Q: What does r2SCAN+rVV10 give for In$_2$ZnSeS$_3$ (P1) (at 300 K)?
A: The phononic part of the thermal conductivity is 6.4 W/(m·K), the lattice thermal conductivity κ$_{pure}$ of isotopically pure material is 6.5 W/(m·K), the κ$_{lat}$ (grain size 100 nm) is 3.2 W/(m·K), the lattice component of thermal diffusivity is 4.1 mm²/s, the heat capacity at constant volume (C$_v$) is 1.56 MJ/(m³ K) and the anharmonic linewidth/frequency (heat-capacity-weighted, %) is 1.3.

Task: estimate the r2SCAN+U result for CoZnP$_2$O$_7$ (P2$_1$/c) (at 600 K).
Answer: phonon thermal conductivity along the a axis 2.1 W/(m·K), b-axis lattice thermal conductivity 1.8 W/(m·K) and lattice part of the thermal conductivity along c 2.1 W/(m·K)

Q: What does r2SCAN+rVV10 give for Ba$_5$Sb$_4$ (Cmce) (at 300 K)?
A: The phonon thermal conductivity along the a axis is 0.93 W/(m·K), the b-axis lattice thermal conductivity is 0.90 W/(m·K) and the lattice part of the thermal conductivity along c is 1.0 W/(m·K).

Q: What does DFT-r2SCAN give for ordered Mg$_{0.5}$Zn$_{0.5}$S (Cm) (at 300 K)?
A: The phonon thermal conductivity along the a axis is 14 W/(m·K), the b-axis lattice thermal conductivity is 16 W/(m·K) and the lattice part of the thermal conductivity along c is 12 W/(m·K).

Q: What does r2SCAN+rVV10 give for YbBr$_2$ (Pbcn) (at 300 K)?
A: The phononic part of the thermal conductivity is 0.82 W/(m·K), the lattice thermal conductivity κ$_{pure}$ of isotopically pure material is 0.82 W/(m·K), the κ$_{lat}$ (grain size 100 nm) is 0.66 W/(m·K), the lattice component of thermal diffusivity is 0.64 mm²/s, the heat capacity at constant volume (C$_v$) is 1.28 MJ/(m³ K) and the anharmonic linewidth/frequency (heat-capacity-weighted, %) is 3.9.

Q: What does DFT-r2SCAN give for InBiO$_3$ (Pnma) (at 300 K)?
A: The phonon thermal conductivity along the a axis is 2.5 W/(m·K), the b-axis lattice thermal conductivity is 2.7 W/(m·K) and the lattice part of the thermal conductivity along c is 2.8 W/(m·K).

Task: estimate the DFT-r2SCAN result for inverse perovskite BaLiF$_3$ (at 300 K).
Answer: phononic part of the thermal conductivity 3.2 W/(m·K), lattice thermal conductivity κ$_{pure}$ of isotopically pure material 3.3 W/(m·K), κ$_{lat}$ (grain size 100 nm) 2.8 W/(m·K), lattice component of thermal diffusivity 1.1 mm²/s, heat capacity at constant volume (C$_v$) 2.87 MJ/(m³ K) and anharmonic linewidth/frequency (heat-capacity-weighted, %) 4.8

Task: estimate the DFT-r2SCAN result for Y3CuSiSe7 (P63) (at 300 K).
Answer: phononic part of the thermal conductivity 1.4 W/(m·K), lattice thermal conductivity κ$_{pure}$ of isotopically pure material 1.4 W/(m·K), κ$_{lat}$ (grain size 100 nm) 1.1 W/(m·K), lattice component of thermal diffusivity 0.82 mm²/s, heat capacity at constant volume (C$_v$) 1.68 MJ/(m³ K) and anharmonic linewidth/frequency (heat-capacity-weighted, %) 2.0

Q: What does DFT-r2SCAN give for BaB4O7 (Pmn21) (at 600 K)?
A: The phonon thermal conductivity along the a axis is 6.6 W/(m·K), the b-axis lattice thermal conductivity is 7.5 W/(m·K) and the lattice part of the thermal conductivity along c is 6.9 W/(m·K).

Q: What does r2SCAN+rVV10 give for orthorhombic SiP2 (Pnma) (at 600 K)?
A: The phononic part of the thermal conductivity is 17 W/(m·K), the lattice thermal conductivity κ$_{pure}$ of isotopically pure material is 17 W/(m·K), the κ$_{lat}$ (grain size 100 nm) is 9.6 W/(m·K), the lattice component of thermal diffusivity is 8.9 mm²/s, the heat capacity at constant volume (C$_v$) is 1.90 MJ/(m³ K) and the anharmonic linewidth/frequency (heat-capacity-weighted, %) is 0.92.

Task: estimate the r2SCAN+rVV10 result for Ga$_2$GeTe (I$\bar{4}$2d) (at 300 K).
Answer: phononic part of the thermal conductivity 11 W/(m·K), lattice thermal conductivity κ$_{pure}$ of isotopically pure material 11 W/(m·K), κ$_{lat}$ (grain size 100 nm) 5.2 W/(m·K), lattice component of thermal diffusivity 7.0 mm²/s, heat capacity at constant volume (C$_v$) 1.50 MJ/(m³ K) and anharmonic linewidth/frequency (heat-capacity-weighted, %) 0.90

Q: What does r2SCAN+rVV10 give for GaZn$_2$CuTe$_4$ (I$\bar{4}$2m) (at 600 K)?
A: The phononic part of the thermal conductivity is 5.7 W/(m·K), the lattice thermal conductivity κ$_{pure}$ of isotopically pure material is 5.7 W/(m·K), the κ$_{lat}$ (grain size 100 nm) is 3.0 W/(m·K), the lattice component of thermal diffusivity is 3.8 mm²/s, the heat capacity at constant volume (C$_v$) is 1.49 MJ/(m³ K) and the anharmonic linewidth/frequency (heat-capacity-weighted, %) is 2.9.